| Crystal | Theory | Remark | Adsorption energy at the step foot, relative to the free atom (negative = bound) [eV] |
|---|---|---|---|
| single Mn adatom at a square-microfacet (A-type) step on the Rh(111) surface | r²SCAN+rVV10 | this method missed its lab check on metal adatoms; the slab's magnetism may be an artefact | -4.685 |
| single Rh adatom at a square-microfacet (A-type) step on the Ag(111) surface | RPBE | the same calculation in r2SCAN+rVV10 missed its lab check on metal adatoms; the adatom is metastable, as it's lower once it enters or rearranges the surface | -3.170 |
| single Hf adatom at a close-packed step on the Ta(110) surface | RPBE | the same calculation in r2SCAN+rVV10 missed its lab check on metal adatoms | -6.194 |
| single Mg adatom at a close-packed step on the W(110) surface | r²SCAN+rVV10 | this method missed its lab check on metal adatoms; the slab's magnetism may be an artefact | -2.991 |